With r2SCAN+rVV10, we obtain for MoPt2-type VPt2(0 0 1) in Immm (4.2 Å thick layer) a mean density of states in a window of roughly ±0.2 eV centred on E_F of 1.656 states/eV per atom.
With HSE06@PBE, we obtain for PbZnS2(11-20) in R3m (3.9 Å thick layer) a VBM depth below vacuum of 5.92 eV.
Calculations on a sheet of InS in R3m (2 layers) with HSE06@PBE yield a VBM depth below vacuum of 6.54 eV.
Calculations on neutral antisite zirconium on the hafnium sublattice (ZrHf) (next to 5 S and 1 Se) in a sheet of Hf2ZrS3Se3 (27-atom supercell) with HSE06 yield a calculated maximum gap around the Fermi energy of 1.381 eV and a calculated gap between the highest occupied and lowest unoccupied levels of 1.381 eV.
Calculations on MoWO6 in P4mm with PBEsol (remark: doubtful: the gap is so narrow that the bands may be crossed or inverted) yield a calculated VBM–CBM gap of 0.11 eV.
With LDA, we obtain for In3P2Sb(1 0 0) in I-4m2 (6.5 Å thick layer) (remark: doubtful: it includes the strain energy of another functional's geometry) a surface energy of 0.69 J/m^2.
Calculations on an ultrathin sheet of 4H(b)-tantalum(IV) selenide (2-layer slab) with r2SCAN yield a mean density of states in a window of roughly ±0.2 eV centred on E_F of 0.626 states/eV per atom.
With PBE, we obtain for NbIrGe(0 0 1) in Pnma (7.5 Å thick layer) a work function φ of 4.46 eV.
Calculations on VHf2NbO8 in I-4 with PBEsol yield a net magnetization of 0.17 μB/atom.
Calculations on Al3P2As(0 1 0) in Imm2 (11.8 Å thick layer) with HSE06@PBE yield a calculated E_g (direct) of 2.365 eV.
With PET-MAD-S 1.6 (machine-learned potential), we obtain for a sheet of TaSnS4 in P2/m (1 layer) (remark: doubtful: it includes the strain energy of another functional's geometry) a heat of formation of -0.82 eV atom⁻¹.
With PBEsol, we obtain for a neutral oxygen-site vacancy (v_O) (site 3 of 4) in Sr3VMnO8 in R3m (26-atom supercell) an average outward displacement of the defect's nearest neighbors of 0.853 angstrom and a maximum displacement of a host atom from its unrelaxed position of 0.892 angstrom.
Calculations on Hf2GeN4 in Imma with vdW-DF-C09 yield a calculated VBM–CBM gap of 0.83 eV.
Calculations on neutral antisite mercury on the tellurium sublattice (HgTe) in Hg3S2Te in P3m1 (24 atoms per supercell, pure elements as reference) with PBE (remark: doubtful: it includes the strain energy of another functional's geometry) yield a formation enthalpy of 1.17 eV.
With LAK, we obtain for WMo3TeS4Se3 in Pm (remark: doubtful: it includes the strain energy of another functional's geometry) a ΔH_mix relative to WMo3S5Se3 (Pm) and WMo3Te5Se3 (Pm) of 0.350 meV atom⁻¹.
Calculations on corundum-type diindium trioxide(0001) in R-3c (9.8 Å thick layer) with HSE06@PBE yield a calculated E_g (direct) of 2.720 eV. As measured, bulk In2O3 (bixbyite, Ia-3) has an optical gap of 3.71 eV.
Calculations on CdHgS2 in Cm with PET-OMat-S (machine-learned potential) yield a heat of formation of -0.38 eV atom⁻¹.
With PET-OMat-S (machine-learned potential), we obtain for cadmium incorporated on the palladium sublattice (CdPd) (site 1 of 3) in Pd5Ni in P-3m1 (1/20 substitution) a substitution energy of -0.93 eV.
With PBEsol, we obtain for Si substituting for Sb in Al2PSb in R3m (1 in 7) an a-axis lattice constant of 4.054 angstrom, a c-axis lattice parameter of 20.31 angstrom, a mean dopant–neighbour distance over the 4 closest atoms of 2.409 angstrom and a relative variation of the volume per atom of -2.170 %.
Calculations on the (110) surface of CsCl-type LiAg in Pm-3m (4.4 Å film) with PBE+D3 (remark: doubtful) yield a mean density of states in a window of roughly ±0.2 eV centred on E_F of 0.309 states/eV per atom.
Calculations on hafnium zirconate(0 0 1) in P2_1 (15.8 Å thick layer) with HSE06@PBE yield a calculated VBM–CBM gap of 4.45 eV.
With r2SCAN, we obtain for Ba3Sr2Ta2Nb2O15 in P3m1 a harmonic average of the effective mass of holes over crystal directions of 1.534 m0.
Calculations on an ultrathin sheet of 2H-tungsten(IV) telluride (2-layer slab) with LDA yield a VBM depth below vacuum of 4.92 eV.
With SevenNet-l3i5 (machine-learned potential), we obtain for Hf3ZrV2Re6 in P3m1 a heat of formation of -0.41 eV atom⁻¹.